HISS run on α-quartz SiO2, P dopant on an O site, overall spin moment 0 μB when the defect charge is +3, 1 μB when it is +2 (remark: it has rearranged away from the named sites; one charge is never the lowest (negative U); an unsure charge correction) finished: mass-weighted displacement ΔQ between the charge states (+3/+2) = 7.02 amu^½ Å, largest displacement of an atom between the charge states (+3/+2) = 0.91 Å
optB88-vdW//r²SCAN+rVV10 run on amorphous HfO2 with 6.7 OH per nm², reaction O-H* + Hf(NMe2)4 → O-Hf(NMe2)3* + HNMe2 (Hf(NMe2)4 = tetrakis(dimethylamido)hafnium) at a full inhibitor layer of butanethiol (bound by BuSH + OH* → C4H9S* + H2O; 3.3 per nm²), less one molecule per cell,, 1.19 nm² cell (remark: not checked against measurements; one patch of a glass that a learned potential made) finished: reaction energy (from the separated reactants to the adsorbed products) = -2.07 eV
ωB97M-V//PBE0-D3(BJ) run on the gas-phase reaction Ru(Me-amd)2(CO)2 → Ru(Me-amd)2(CO) + CO, Me-amd: N,N'-dimethylacetamidinate (remark: this method missed its lab check) finished: reaction enthalpy at 298 K = 163.2 kJ/mol
PBEsol (partly with r²SCAN force constants) + T-matrix and Boltzmann transport run on AlN, Ag dopant on an Al site, q = -2, defect density 1×10²⁰ cm⁻³, without phonon-carrier scattering (remark: the same calculation in r2SCAN missed its lab check on dopants that give free carriers; from a small supercell, whose images affect the defect strongly) finished: mean phonon-defect scattering rate from the mass change alone (2 THz) = 1.7 ns⁻¹, mean phonon-defect scattering rate from the mass change alone (3 THz) = 15 ns⁻¹, mean phonon-defect scattering rate from the mass change alone (4 THz) = 130 ns⁻¹, mean phonon-defect scattering rate from the mass change alone (6 THz) = 120 ns⁻¹, mean phonon-defect scattering rate from the mass change alone (8 THz) = 65 ns⁻¹, mean phonon-defect scattering rate from the mass change alone (12 THz) = 63 ns⁻¹
PBEsol ΔSCF on r²SCAN+rVV10 geometries run on pristine CoSi2(111) terminated by a complete Si–Co–Si triple layer, surface Si atom (bonded to H, 3 Co and 3 Si; level with the adsorbate-free surface's top heavy atom) beside reacted GeH4 (split into GeH2 (on Co and Si) and 2 × H (on Si)), 0.91 nm⁻² coverage (remark: its lab check passed, but had no case like this; other products may be lower) finished: core-level Si 2p3/2 binding energy (from the Fermi level, calibrated to one measured line) = 99.17 eV, core-level Si 2p3/2 binding-energy shift (relative to the substrate's own line) = -0.41 eV
DFT (PBEsol) run on hydroxylated α-Al2O3(0001), with 15.3 bridging OH per nm², band of the bend of OH bonded to two Al and Hf (mixed with the bend of OH bonded to two Al; the highest in wavenumber of 3 such; one mode per cell) at the reacting site after the step O-H* + O-HfCl3* → (O)2HfCl2* + HCl (earlier: HfCl4 binds at O-H and loses Cl as HCl), 1.4 nm² cell (remark: such values missed their lab check in r2SCAN+rVV10; the product may have lower forms) finished: harmonic wavenumber = 880 cm-1
r2SCAN meta-GGA run on a-InGaZnO4 (cooling rate 3 K/ps), O atom (neighbours Zn at 1.95 Å (which has 4 O), Ga at 1.97 Å (4 O), Zn at 2.02 Å (4 O), Zn at 2.18 Å (5 O)), non-defective cell, melt-quench realization 2 (remark: not checked against measurements; a learned potential made the glass) finished: initial-state O 1s binding-energy shift (relative to its element's mean in the defect-free film) = 0.36 eV
r²SCAN-D4//PBE0-D3(BJ) run on the gas-phase reaction [YCl3]2 → 2 YCl3 (remark: not checked against measurements) finished: dissociation enthalpy at 298 K = 207.3 kJ/mol
r²SCAN + spin-orbit coupling run on LiPtGa2 (Fm-3m) (remark: not checked against measurements) finished: electron-phonon coupling constant λ = 0.503, transport electron-phonon coupling constant λ_tr = 0.491, logarithmic average phonon energy ω_log = 11.0 meV
ωB97X-D3(BJ) run on gaseous RuBr2(CO)3⁺, doublet, cation of: dibromotricarbonylruthenium finished: zero-point energy = 0.766 eV
optB88-vdW//rev-vdW-DF2 run on the reaction AlH(CH3)Br* → AlHBr* + CH3* on Al-terminated γ-TiAl(110) (remark: the same calculation in rev-vdW-DF2 missed its lab check) finished: activation barrier from the adsorbed reactant = 0.41 eV, energy of the transition state relative to the gas-phase reactant = -1.40 eV
transition-state theory on RPBE with r²SCAN+rVV10's prefactor run on single Al adatom on Al(111) under 1.5% biaxial tensile strain (remark: not checked against measurements; only a scale, as the barrier is under 3 kT) finished: rate per path of hopping in the easiest direction (25 °C) = 7.6e+11 s⁻¹, rate per path of hopping in the easiest direction (100 °C) = 1e+12 s⁻¹, rate per path of hopping in the easiest direction (250 °C) = 1.5e+12 s⁻¹, rate per path of hopping in the easiest direction (400 °C) = 1.8e+12 s⁻¹
ωB97M-V/SMD//B3LYP-D4 run on aqueous cleavage of the B-N bond of B(OH)2-NHB(NH2)2 (a cluster model of boron nitride) by H3PO4, 3 added explicit waters, c(etchant) = 1 mol/L, along the associative path (remark: this method missed its lab check) finished: electronic energy of the product complex relative to the separated reactants = -94.8 kJ/mol
r2SCAN meta-GGA run on oxygen vacancy in an O-excess (1.8 nm⁻²) stack of amorphous SiO2 between W(110) electrodes, at interface 1, 1.7 Å away from the last atomic plane of the electrode, bonded to 1×Si and 2×W, 8.8×10¹³ cm⁻² (remark: one site in one model; not checked against measurements) finished: formation energy at the electrode's Fermi level (against O2 molecules) = 3.96 eV, scavenging energy to move this site's O into the electrode (negative if favourable) (between the electrode's inner atoms) = 4.37 eV, energy to move this site's O to the nearer interface (negative if favourable) = -0.28 eV
HSE06 on r²SCAN+rVV10 geometries run on P42/nmc tetragonal HfO2 containing 6.25% silicon on the metal sites, on a (001) polar-phase template at -1% epitaxial strain, in its own energetically favored orientation, one Hf30Si2O64 quasirandom configuration (remark: not checked against measurements; the tetragonal cell is distorted, and is tetragonal only on average) finished: theoretical band gap (counting any defect levels) = 6.15 eV
scalar-relativistic CCSD(T) run on an isolated pair of neutral Si and Cr atoms, lowest electronic state found, classical scattering by the repulsive part of the potential, by centre-of-mass energy (remark: not checked against measurements) finished: momentum-transfer cross section (at 100 eV) = 3.04 Å²
a collision-limit estimate on r²SCAN-D4//PBE0-D3(BJ) run on gas-phase reaction [BiCl3]2 → 2 BiCl3 (remark: not checked against measurements) finished: log10 of an upper bound on the high-pressure rate constant in s⁻¹ (200 °C) = 12.8
HSE06-D3(BJ)//r²SCAN+rVV10 with a CCSD(T) cluster correction run on (111) surface of silicon with every outermost atom terminated by a single hydrogen atom, etch step (*Si)GeF3 + H2O(g) → *SiH + GeF3(OH)(g) (H2O breaking the last Ge-Si back bond), 1.15 nm² surface cell (remark: r2SCAN+rVV10 missed its lab check on barriers) finished: activation barrier (from the adsorbed state) = 2.56 eV, transition-state energy (relative to the separated reactants) = 2.34 eV, reverse barrier (from the adsorbed products) = 2.14 eV, overall barrier (largest rise from any state to a later one, desorption included) = 2.56 eV
r²SCAN on r²SCAN+rVV10 geometries run on clean Rh(111), surface Rh atom (bonded to H and 9 Rh; level with the adsorbate-free surface's top heavy atom; one of 2 alike) beside reacted CH2 (split into CH (on Rh) and H (on Rh)), 1.01 nm⁻² coverage (remark: other products may be lower) finished: Bader charge of Rh (ground state) = 0.00 e, Bader charge of Rh (with the core hole, counting its charge) = -0.12 e, range of the initial-state Rh 3d5/2 shifts over the like atoms (highest less lowest) = 0.06 eV
DFT (PBEsol) run on 180° DW on (31-40) in wurtzite-type SiC, IDB* structure, kink-kink separation 3.5 cells, kink-mediated wall motion using the existing kinks, ε_biax = -4% (⊥ polar axis) (remark: not checked against measurements) finished: wall energy = 636.4 mJ/m², barrier for the whole wall to move one step = 335.4 mJ/m², change in polarization across the wall = 420.9 μC/cm²
DFT (PBEsol) run on Bi-doped anatase TiO2 with 2 Bi substituting for Ti and 1 oxygen vacancy per 16 formula units, lowest-energy config. found, stress = 0, SG P-1, ideal anatase axes, a ≤ b (remark: the same calculation in PBEsol on the r2SCAN+rVV10 structure missed its lab check; the anatase cell is partly reconstructed) finished: optical permittivity along a = 6.33, optical permittivity along b = 6.57, optical permittivity along c = 6.08
B3LYP-D4/C-PCM run on the intermediate in the aqueous cleavage of the Si-C bond of Si(CH2SiH3)2F-CH2SiH3 (a cluster model of SiC or SiCO) by F⁻, 3 further explicit waters, etchant at 1 mol/L, associative path; at this point: adduct finished: Si-C distance (bond to the leaving group) = 1.891 Å
rev-vdW-DF2 run on NH2 adsorbed on the Mo/N-terminated (001) surface of β-Mo2N finished: shortest bond from adsorbate N to surface Mo = 2.20 Å, longest N-H bond length within the adsorbate = 1.03 Å
ωB97M-V//PBE0-D3(BJ) run on gas-phase reaction SH2 → SH + H (remark: not checked against measurements) finished: bond dissociation enthalpy at 298 K = 381.2 kJ/mol, Gibbs energy of reaction at 298 K and 1 bar = 350 kJ/mol, Gibbs energy of reaction at 500 K and 1 bar = 328 kJ/mol, Gibbs energy of reaction at 700 K and 1 bar = 305 kJ/mol